compound  symmetry  functional  modulus of elasticity in shear [GPa]  modulus of elasticity in tension [GPa]  Poisson's coefficient ν  ρ_calc [g/cm3]  K [GPa]  elastic anisotropy (universal index)
TaWNi6  Pmm2, orthorhombic  r²SCAN  99.4  264  0.33  12.6  258  0.45
SrGa2Te4  I422  r²SCAN+rVV10  18.4  45.8  0.24  5.38  28.9  0.51
In2SbP  I-42d, tetragonal  r²SCAN+rVV10  27.6  71.2  0.29  5.35  56.9  0.64
C10H14INO3  P-1  r²SCAN+rVV10  5.2  13.5  0.31  1.94  11.4  3.2